Computed values

According to optB88-vdW//rev-vdW-DF2, Ta(CH3O)3(NH2)* → Ta(CH3O)3* + NH2* on TaN(10-11) (ε phase, N-term.) (remark: this method puts whole depositions too far uphill) has a reaction energy (each species adsorbed separately) of -0.27 eV.